When MgPtTiO4 (space group Imma, No. 74) is calculated with DFT (PBEsol), the unit-cell parameter a is 5.707 Å, the cell parameter along the b axis is 5.904 Å, the c lattice constant is 9.848 Å, the density is 6.630 g/cm³, the mean nearest-neighbour distance is 1.990 Å and the smallest first-neighbour distance of magnesium is 1.998 Å. When Ta3NiSi4 (space group Pm, No. 6) is calculated with DFT (PBEsol), the unit-cell parameter a is 4.895 Å, the cell parameter along the b axis is 3.744 Å, the c lattice constant is 6.382 Å, the density is 10.30 g/cm³, the mean nearest-neighbour distance is 2.402 Å and the angle between the a and c axes of the conventional cell is 100.1 °. When Nb2VGe2 (space group P4/mbm, No. 127) is calculated with DFT (PBE), the unit-cell parameter a is 6.672 Å and the c lattice constant is 3.639 Å. When EuRu2C2 (space group Fddd, No. 70) is calculated with PBE+U, the unit-cell parameter a is 6.191 Å, the cell parameter along the b axis is 9.139 Å and the c lattice constant is 9.978 Å. When LiMn5O7F (space group R3m, No. 160) is calculated with PBE+U, the unit-cell parameter a is 6.164 Å and the c lattice constant is 14.72 Å. When FeSi (P213) is measured, a = 4.476 Å (FeSi type (B20)) and the density is 6.16 g/cm³ (X-ray). We ran DFT (r2SCAN) on ε-FeSi (space group P213, No. 198) and found that its unit-cell parameter a is 4.405 Å, its density is 6.524 g/cm³ and its mean nearest-neighbour distance is 2.257 Å. When Ga7AlP3As5 (space group Cm, No. 8) is calculated with DFT (PBEsol), the unit-cell parameter a is 13.09 Å, the cell parameter along the b axis is 3.946 Å, the c lattice constant is 13.67 Å, the density is 4.693 g/cm³, the mean nearest-neighbour distance is 2.393 Å and the angle between the a and c axes of the conventional cell is 100.0 °. In the lab, CeTe (Fm-3m) shows a = 6.35 Å (rock-salt). We ran DFT (PBEsol) on rock-salt CeTe and found that its unit-cell parameter a is 6.233 Å, its density is 7.345 g/cm³, its mean nearest-neighbour distance is 3.116 Å, its smallest first-neighbour distance of cerium is 3.116 Å and its distance from Ce to its farthest first-shell neighbor is 3.116 Å.